## rutile molybdenum dioxide (P4_2/mnm, tetragonal)
r2SCAN+U results
largest atomic moment: 1.24 μB
magnetisation: 0.67 T
size of the spin polarisation at Fermi level: 100 %
lead of parallel spins over the best other order: 95 meV per magnetic atom